{"compound": "Ni3CoTe8", "space_group": "C2/m", "system": "(20-1) surface plane", "method": "the study of adsorption in HSE06 (starting from r²SCAN's structures)", "HSE06 ΔE_ads(Cl) [eV]": 0.31}